Computed values

ωB97X-D3(BJ) gives the transition state of the gas-phase ligand metathesis of TiHF$_{3}$ with SiH$_{4}$ yielding TiH$_{2}$F$_{2}$ and SiH$_{3}$F (reaction path with 2S+1 = 1) a distance between the Si and F atoms of the bond being made of 1.83 Å and a Mayer bond order of the developing silicon–fluorine bond of 0.57.
ωB97X-D3(BJ) predicts that the transition state of the gas-phase ligand exchange NbF5 + SiCl(CH3)3 → NbClF4 + SiF(CH3)3 (singlet path) has a distance between the Si and F atoms of the bond being made of 1.97 Å and a Mayer bond order of the developing silicon–fluorine bond of 0.41.
B3LYP-D4/C-PCM gives the second transition state in the aqueous cleavage of the Si-F bond of Si(SiH3)3-F (a cluster model of silicon after a halogen's etch) by acid hydrolysis with H3O⁺ (4 further explicit waters, etchant at 1 mol/L, associative path; at this point: Si-F breaks and H transfer) an internuclear distance of the scissile Si–F bond to the leaving group of 2.333 Å and an imaginary frequency magnitude of 137 1/cm.
ωB97X-D3(BJ) gives the prereaction complex for the ligand exchange WOF$_{4}$(g) + SiH$_{2}$Cl$_{2}$(g) → WH(O)F$_{3}$(g) + SiHCl$_{2}$F(g) (total electron spin 0) a r(Si–F) for the bond made in the reaction of 2.90 Å and a Mayer bond order for the silicon–fluorine bond established in the course of the reaction of 0.03.